Computed values

Within PBEsol+SOC, an isolated sheet of W₂S₃Se (remark: doubtful) is found to have a valence band maximum below the vacuum level of 5.15 eV.
A sheet of InBiPF was studied in DFT (PBEsol) (remark: doubtful), where its valence band maximum below the vacuum level equals 5.29 eV.
An isolated sheet of PtHfS₂Se₂ was studied in DFT (PBEsol), where its valence band maximum below the vacuum level equals 5.43 eV.
An isolated sheet of GaIn₃Se₄ was studied in DFT (PBE) (remark: doubtful), where its valence band maximum below the vacuum level equals 5.87 eV.
Within DFT (PBEsol), an isolated sheet of BiSb₃Se₆ is found to have a valence band maximum below the vacuum level of 5.50 eV.
A sheet of In5GaSe6 (+1% biaxial strain in its plane) was studied in DFT (PBEsol) (remark: doubtful), where its valence band maximum below the vacuum level equals 5.88 eV.
An isolated sheet of GeBiSbSe₄ was studied in rev-vdW-DF2 (remark: doubtful), where its valence band maximum below the vacuum level equals 5.12 eV.
Within DFT (PBE), an isolated sheet of InSbSeTe₂ (remark: doubtful) is found to have a valence band maximum below the vacuum level of 4.76 eV.
Within DFT (PBE), an isolated sheet of MoWTe₄ (+6% uniaxial strain along a shortest lattice vector) is found to have a valence band maximum below the vacuum level of 4.87 eV.
An isolated sheet of Pt₃SSe₅ was studied in RPBE (remark: doubtful), where its valence band maximum below the vacuum level equals 5.82 eV.
An isolated sheet of InYTe₂Cl₂ (+4.8% biaxial strain in its plane) was studied in revPBE (remark: doubtful), where its valence band maximum below the vacuum level equals 5.92 eV.
A sheet of BiSbSeTe2 (+4.5% uniaxial strain in its plane, at right angles to a shortest lattice vector) was studied in PBE+D3(BJ), where its valence band maximum below the vacuum level equals 5.14 eV.